Simulation summary

N dangling bond (backed by two Si) with added H near the interface of SiO2 on Si3N4, 6.6 angstroms inside the Si3N4 (amorphous) from interface 2
functional: HISS
remark: one site in one model; shallow levels aren't counted; a lower structure may be missing
lowest-formation-energy charge state with the Fermi level at the valence band edge of amorphous Si3N4: 2 e
equilibrium defect charge in the n-type limit, E_F = E_C of amorphous Si3N4: 0.00 e